Calculated properties

Formula  Space group  Case  Functional  Remark  Result
an O vacancy in amorphous In-Ga-Sn-Zn oxide (In:Ga:Sn:Zn = 2:1:1:2)  -  -  HSE06 (relaxed in HSE06)  a learned potential made the glass; not checked against measurements  σ over sites of the lowest single-hop barrier for vacancy migration, charge +2 0.34 eV
monoclinic HfO2  -  vacancy–Sc complex (v_O–Sc_Hf), on the O site with 3 Hf neighbours at a mean 2.08 Å, net spin 1 μB at charge 0 and 0 μB at charge -1, in a metastable form at charge -1  r²SCAN  the host also self-traps holes; such values missed their lab check  emission bandwidth at 0 K for hole capture by a center of charge -1 0.48 eV
AlH(CH3) adsorbed on Al-terminated γ-TiAl(110) precovered with 7.3 Br per nm²  -  1.37 nm² cell  optB88-vdW//rev-vdW-DF2  the same calculation in rev-vdW-DF2 missed its lab check on clean surfaces; the surface itself rearranges; the layer rearranges into a lower form than its reference; an adsorbed state may be short-lived; the layer has a lower arrangement that the search missed; may include a further rebuilding of the surface  ΔEf vs. Al(s) and CH4(g) -0.32 eV; shift in adsorption energy vs. the clean surface (positive if weaker) 0.08 eV
Ga-Zn-O in the amorphous phase (Ga:Zn at. ratio 1:2)  -  Zn atom (bonded to 4 O; 3.62 Å from the defect) at interstitial H (charge -1; as a hydroxyl; nearest metals Ga at 2.4 Å, Zn at 2.4 Å, Zn at 2.5 Å, Zn at 2.6 Å and Zn at 2.7 Å)  r²SCAN  not checked against measurements; a learned potential made the glass; metals trap two of the electrons, and in HSE06 such forms are almost never as stable as charge +1; without the cell's charged background, about 0.2 eV higher per unit of positive charge; with the core hole its sign may differ  ΔEB(Zn 1s, initial state) with respect to the pristine-film Zn average -0.14 eV; initial-state Zn 1s core-level binding energy shift relative to the same atom in the defect-free structure -0.04 eV
amorphous In-Ga-Zn-O (In:Ga:Zn = 2:1:1)  -  O atom (neighbours Zn at 1.85 Å (which has 4 O), Zn at 1.97 Å (4 O), In at 2.19 Å (5 O), Zn at 2.28 Å (5 O); 2.81 Å from the defect) at an O vacancy with one H 2.2 Å away (charge -1; as H on metal; the missing O was bonded to 1 In and 2 Ga; the metals nearest to the vacant site are Ga at 1.0 Å, Ga at 1.8 Å, In at 2.7 Å, In at 3.0 Å and Zn at 3.4 Å)  r2SCAN ΔSCF  not checked against measurements; a learned potential made the glass; metals trap two of the electrons, and in HSE06 such forms are almost never as stable as charge +1; without the cell's charged background, about 0.2 eV higher per unit of positive charge  O 1s core-level shift (CLS) from the mean O binding energy in the pristine film -0.22 eV
ZnTe (F-43m) with I on 6.25% of the Te sites (1.1×10²¹ cm⁻³)  -  periodic array of neutral dopants, at the undoped r2SCAN+rVV10 lattice, no spin-orbit coupling  LAK on r2SCAN geometries  not checked against measurements  number of free electrons donated by each dopant atom 1
AlN  P6_3mc, No. 186  Sc substituting for Al at an a-type threading edge dislocation (TED), Burgers vector 1/3⟨11-20⟩, line along [0001], glide plane (1-100), core structure: 4 ring, one defect per 10.0 Å of line  r²SCAN  -  Sc nearest-neighbour distance at the dislocation core (q = 0) 2.19 angstrom; Löwdin charge on Sc at the dislocation core in charge state 0 1.31 e; separation between the most favourable binding site and the centre of the dislocation core in charge state 0 0.4 angstrom; excess Voronoi cell volume in the defect-free core at its preferred segregation site (charge state 0) 8.5 %
zinc-blende GaAs  F-43m, No. 216  interstitial Ta atom (Ta_i), charge +2, spin 3/2, about Td symmetry, nucleus: Ga with 4 As at 2.37 to 2.54 Å and 1 Ta at 2.68 Å, 2.68 Å from the atom with the most spin, mean of 4 alike  DD-PBE0 on HSE06 geometries  the isotropic part lacks core polarization  isotropic hf interaction constant a of ⁶⁹Ga -11.9 MHz; axial hyperfine coupling constant b of ⁶⁹Ga (with A∥ = a + 2b) 2.58 MHz
gaseous SiF3(dmae)  -  name: (2-dimethylaminoethoxy)trifluorosilane  binary-encounter-Bethe (BEB) theory on G0W0 levels//ωB97X-D3(BJ)  not checked against measurements  electron energy at the ionization cross section maximum 91 eV
an O vacancy near the interface of Al2O3 on In-terminated InP(001)  -  0.1 Å into the amorphous Al2O3 from interface 1, the upper cation-terminated (001) face of InP against Al2O3, total charge 0, reaction: the O vacancy + H2 → 2 H on its cations  HSE06  one path at one site in one model; the products have a lower arrangement; not checked against measurements  activation energy of the reverse reaction 1.09 eV; reaction energy, ΔE -0.10 eV
cubic Y2O3  Ia-3, No. 206  vacancy–N complex (v_Y–N_O), charge 0, spin 1, on the Y site with 6 O at a mean 2.28 Å, about C1 symmetry, nucleus: Y with 5 O at 2.18 to 2.31 Å and 1 N at 2.75 Å, 2.75 Å from the atom with the most spin  HSE06  the isotropic part lacks core polarization  ⁸⁹Y Fermi contact coupling a_iso -4.91 MHz; Y-89 axial HFCC b (A∥ = a_iso + 2b) -1.05 MHz
Al(CH3CH(CH2)CH3)3 adsorbed on Al/Sc-terminated Al3Sc(111) precovered with 6.9 Cl per nm²  -  2.03 nm² cell  RPBE//rev-vdW-DF2  the same calculation in rev-vdW-DF2 missed its lab check on clean surfaces  surface binding energy of the adsorbate, Eb (negative if bound) 0.86 eV
wurtzite-structured Ga0.67Sc0.33N(0001) thin film with titanium-terminated TiB2(0001) top and bottom electrodes shorted together  -  8 cation planes thick, ordered alloy with zigzag chains of the rarer cation, AlB2-type TiB2 strained to fit the film, single domain  r2SCAN+rVV10  this method missed its lab check; the electrode is strained by up to 5.3%; an interface reacted; rough, as the potential in the film isn't linear; includes any change in the interface's bonding  change in the interfacial barrier EC − EF on ferroelectric switching (P away from minus toward the electrode) -0.36 eV; effective screening length of the electrodes -0.013 angstrom
MoN  Pnma, No. 62  migration of the vanadium interstitial, axes b < c < a  r²SCAN  -  net Bader charge of the V atom in the transition state 1.15 e; magnetic moment of V at the transition state 0 μB; relaxation volume at the saddle point 19.0 Å^3; minimum V-N distance at the transition state 1.88 angstrom; minimum V-Mo distance at the transition state 1.98 angstrom
Zn2SnO4 (P4122) with 12.5% Mo substitution for Sn (1.5×10²¹ cm⁻³)  -  periodic array of neutral dopants, at the undoped r2SCAN lattice, no spin-orbit coupling  TASK on r2SCAN geometries  not checked against measurements  calculated centre of gravity of the lowest majority-spin impurity band in the gap above the valence-band edge 1.92 eV; calculated minimum energy of the lowest spin-majority impurity band in the band gap, measured from the valence band maximum 1.82 eV; calculated top of the lowest majority-spin impurity band in the gap above the valence band edge 2.01 eV; degree of filling of the lowest majority-spin impurity band in the forbidden gap 100 %; Mo-projected weight of the lowest spin-majority gap impurity band 73 %; weight on atoms neighboring Mo of the lowest majority-spin impurity band in the band gap 17 %
3C-SiC  F-43m  Cu on C's site, charge +2, 1 unpaired electron, no free-carrier scattering, 1e20 defects/cm³  r2SCAN + T-matrix and Boltzmann transport  this method missed its lab check on dopants that give free carriers; the defect's scattering is probably a little low; leaves out scattering by the defect's spin or reorientation; may not be converged in the phonon mesh; rough, as its electronic state depends on the k-points  reduction in lattice thermal conductivity at room temperature 72 %; additional thermal resistivity at room temperature 5.1 m K/kW
amorphous silicon oxycarbide with 9% C and no H (modelled as Si42C10O64)  -  reaction Si-O + CH3OH → Si-OCH3 + H-O of one molecule with one Si-O bond, at one 1.67 Å bond picked as typical, with the attacked Si bonded to 3 O and 1 C, and the leaving O to 2 Si at an angle of 131° to the bond  rev-vdW-DF2 on r2SCAN+rVV10 geometries  not checked against measurements; the glass is a bond-switching model; other bonds change too  energy of the pre-reaction complex relative to the gas-phase molecule and the bare glass -0.51 eV
interstitial F in amorphous In-Ga-Zn oxide (In:Ga:Zn = 2:1:3)  -  mean over sites  HSE06 + transition-state theory with r2SCAN prefactors  a learned potential made the glass; not checked against measurements; a lower hop is often missed; one hop doesn't show how mobile it is  log10 ν for the lowest-barrier F move to another site, ν in s⁻¹, q = -1, at 100 °C 0.3; log10 ν for the lowest-barrier F move to another site, ν in s⁻¹, q = -1, at 250 °C 3.9; log10 ν for the lowest-barrier F move to another site, ν in s⁻¹, q = -1, at 400 °C 6.0
amorphous In-Ga-Zn-O (In:Ga:Zn = 1:2:1)  -  O atom (bonded to 3 Ga; 3.28 Å from the defect) at an O vacancy holding one H (charge +1; as H on metal; the missing O was bonded to 2 Ga and 1 Zn; nearest metals Ga at 1.7 Å, Zn at 2.2 Å, Ga at 2.9 Å, Ga at 3.0 Å and Zn at 3.3 Å)  LAK on r2SCAN geometries  such values missed their lab check; a learned potential made the glass; includes a lasting rearrangement of the glass  NQCC C_Q for ¹⁷O 3.74 MHz
SiH2I2(a) → SiHI2(a) + H(a) on Si-terminated TaSi2(10-12) predosed to a coverage of 6.5 I atoms/nm²  -  1.53 nm² cell  harmonic transition-state theory on rev-vdW-DF2  this method missed its lab check on clean surfaces' barriers; the surface itself rearranges; the layer rearranges into a higher form than its reference, and a lower one may exist; the barrier may be far too high, as the path may not begin at the reactant's lowest pose; the search may have missed a lower arrangement of the layer; a lower path, on which other bonds change too, may exist  log10 of the reverse rate constant in s⁻¹ at 300 °C, per site at unit coverages 0.3
rutile SnO2  -  Ag atom occupying a Sn lattice site (Ag_Sn), charge 0, spin 1/2, about C2h symmetry, nucleus: Ag with 6 O at 2.02 to 2.17 Å, part of the defect and with the most spin  HSE06  -  Voronoi spin population of the atom 0.339 electrons; s-projected spin magnetization within the atom's PAW sphere -0.004 electrons; site-projected net spin of p character (PAW sphere) -0.006 electrons; d-orbital spin population in the atom's PAW sphere 0.359 electrons; f-orbital spin population in the atom's PAW sphere -0.001 electrons
dissociation of adsorbed TiCl4 into TiCl3* and Cl* on Al-terminated Al3Ti(110) bearing 3.6 CH3CH(CH2)CH3 per nm²  -  1.4 nm² cell  rev-vdW-DF2  the layer rearranges into a higher form than its reference, and a lower one may exist; getting through the layer probably has a higher barrier  length of the breaking Ti-Cl bond in the transition state 3.16 angstrom; abs(ν_imag) at the TS, rigid slab 45 cm⁻¹; transition-state net Bader charge of the adsorbate -1.47 e; zero-point vibrational energy correction to the forward reaction barrier 0.00 eV
amorphous In-Ga oxide (In:Ga = 2:1)  -  Ga atom (bonded to 5 O; 3.70 Å from the defect) at interstitial H (charge -1; as a hydroxyl; nearest metals In at 2.1 Å, In at 2.4 Å, In at 2.4 Å, In at 2.7 Å and In at 2.8 Å)  r²SCAN  not checked against measurements; a learned potential made the glass; the structure isn't a minimum in HSE06; it may ionize in a larger cell; metals trap two of the electrons, and in HSE06 such forms are almost never as stable as charge +1; without the cell's charged background, about 0.2 eV higher per unit of positive charge; with the core hole its sign may differ  ΔEB(Ga 1s, initial state) with respect to the pristine-film Ga average -0.04 eV; initial-state Ga 1s core-level binding energy shift relative to the same atom in the defect-free structure -0.03 eV
nitrogen-vacancy–fluorine complex near the interface of Al2O3-capped GaN(0001)  -  0.9 Å into the GaN from interface 2, the N face, (000-1), of GaN against Al2O3  TASK  one site in one model; shallow levels aren't counted  preferred charge state in the p-type limit (Fermi level at the GaN VBM) 2 e; lowest-energy charge state with the Fermi level at the GaN CBM 0.00 e